Calculated properties

| Crystal | Case | Method | Remark | Reaction energy of the ligand's uptake [eV] |
|---|---|---|---|---|
| β-ZrF$_{4}$(100) with one additional formula unit of ZrF$_{4}$ | reaction ZrI2* + F* + HI(g) → ZrI3* + HF(g) at the added Zr atom (originally bonded to 6 F), simulation cell with a 1.54 nm² cross-section parallel to the surface | RPBE//r²SCAN+rVV10 | not checked against measurements | 0.56 |
| GaF3(01-12) at its sixfold site | reaction Ga(NMe2)* + F* + HNMe2(g) → Ga(NMe2)2* + HF(g) at a top Ga atom (originally bonded to 6 F), 2.01 nm² cell | HSE06-D3(BJ)//r²SCAN+rVV10 | not checked against measurements; a state may be metastable | 0.41 |
| CuCl (110) | reaction Cu* + Cl* + C2H6(g) → Cu(C2H5)* + HCl(g) at a top Cu atom (originally bonded to 3 Cl), simulation cell with a 1.60 nm² cross-section parallel to the surface | HSE06-D3(BJ)//r²SCAN+rVV10 | not checked against measurements; the whole slab distorted, so it may not be the real surface | 2.05 |
| fluorinated monoclinic HfO2(-111), with 18.3 F per nm² | reaction Hf(hfac)2* + F* + Hhfac(g) → Hf(hfac)3* + HF(g) at a top Hf atom (originally bonded to 6 F; already out on the surface, 6.3 Å from its lattice site), in a rebuilt form of the surface, 1.31 nm² cell | HSE06-D3(BJ)//r²SCAN+rVV10 | not checked against measurements; crowded by its periodic images; the surface has many rebuilt forms, and lower ones may exist; the surface is metastable, as it has a lower form | 0.69 |
| ScF$_{3}$ (100) facet at its site of sixfold coordination | reaction Sc(NMe2)* + F* + HNMe2(g) → Sc(NMe2)2* + HF(g) at a top Sc atom (originally bonded to 6 F), simulation cell with a 1.62 nm² cross-section parallel to the surface | HSE06-D3(BJ)//r²SCAN+rVV10 | not checked against measurements; a state may be metastable | 1.31 |
| amorphous ZrF$_{4}$ | reaction Zr* + F* + HNMe2(g) → Zr(NMe2)* + HF(g) at a top Zr atom (originally bonded to 6 F), simulation cell with a 1.39 nm² cross-section parallel to the surface | rev-vdW-DF2//r²SCAN+rVV10 | not checked against measurements; one site of one small amorphous model | 0.72 |
| chlorinated m-HfO$_{2}$($\bar{1}$11), Cl areal density 9.2 × 10¹⁴ cm⁻² | reaction Hf(dmae)2* + Cl* + Hdmae(g) → Hf(dmae)3* + HCl(g) (dmae = 2-dimethylaminoethoxide) at a top Hf atom (originally bonded to 4 O and 3 Cl), simulation cell with a 1.31 nm² cross-section parallel to the surface | r²SCAN+rVV10 | not checked against measurements; includes the strain of a crowded layer; may include a rearrangement of the surface | 0.01 |
| surface-fluorinated α-Al$_{2}$O$_{3}$(0001), 15.3 F nm⁻² | reaction Al(SCH3)* + F* + CH3SH(g) → Al(SCH3)2* + HF(g) at a top Al atom (originally bonded to 3 O and 3 F), simulation cell with a 1.37 nm² cross-section parallel to the surface | rev-vdW-DF2//r²SCAN+rVV10 | not checked against measurements; a state may be metastable | 1.89 |
| (01$\bar{1}$2) surface of α-AlF$_{3}$ at its hexacoordinate site | reaction Al* + F* + CH3SH(g) → Al(SCH3)* + HF(g) at a top Al atom (originally bonded to 6 F), simulation cell with a 1.92 nm² cross-section parallel to the surface | ωB97M-V//r²SCAN+rVV10 | not checked against measurements | 0.77 |
| SnF$_{4}$ (001) | reaction SnH* + F* + H2(g) → SnH2* + HF(g) at a top Sn atom (originally bonded to 6 F), simulation cell with a 1.65 nm² cross-section parallel to the surface | ωB97M-V//r²SCAN+rVV10 | not checked against measurements; a state may be metastable | 0.38 |
| MnCl$_{2}$ (10$\bar{1}$4) | reaction Mn(acnac)* + Cl* + Hacnac(g) → Mn(acnac)2* + HCl(g) (acnac = 4-iminopent-2-en-2-olate) at a top Mn atom (originally bonded to 5 Cl), simulation cell with a 1.58 nm² cross-section parallel to the surface | rev-vdW-DF2//r²SCAN+rVV10 | not checked against measurements | 0.41 |
| clean (111) surface of bixbyite Y$_{2}$O$_{3}$ | reaction Y* + CF3COOH(g) → Y(CF3COO)* + H* (on O) at a top Y atom (originally bonded to 5 O), simulation cell with a 1.94 nm² cross-section parallel to the surface | r²SCAN+rVV10 | not checked against measurements; a state may be metastable | -3.09 |
| CuCl$_{2}$ (001) | reaction Cu(CF3COO)* + Cl* + CF3COOH(g) → Cu(CF3COO)2* + HCl(g) at a top Cu atom (originally bonded to 4 Cl), simulation cell with a 1.67 nm² cross-section parallel to the surface | r²SCAN+rVV10 | not checked against measurements; a lower magnetic state may exist | 0.42 |
| amorphous HfOF2 | reaction Hf(HCOO)2* + F* + HCOOH(g) → Hf(HCOO)3* + HF(g) at a top Hf atom (originally bonded to 6 F), 1.39 nm² cell | rev-vdW-DF2//r²SCAN+rVV10 | not checked against measurements; a state may be metastable; one site of one small amorphous model | 0.09 |